NdPd4Sb12 [Im-3] by r2SCAN meta-GGA => E_f -0.31 eV/atom